Calculated properties

[HSE06 hybrid DFT] As3 Cs2 Mg4 Na2 Sb1 (#107): theoretical band gap = 1.48 eV
[GGA-PBEsol] wolframite-type nickel molybdate, biaxially strained by -1% in the (010) plane (remark: not the ground state): lowest optical phonon at the zone centre (negative if imaginary) = 116.4 cm⁻¹